Calculated properties

Cu$_2$ZnMg$_2$O$_5$ (space group Imm2, #44), same cell size and shape as Mg$_2$ZnCd$_2$O$_5$ by r²SCAN → magnetic moment per atom 0.20 μ_B/atom
tetragonal RuSrO$_3$ (space group I4/mcm, #140) by r²SCAN+SOC → magnetic moment per atom 0.40 μ_B/atom; vs measured: RuSrO3 (orthorhombic perovskite, Pnma): saturation moment per atom 0.28 μB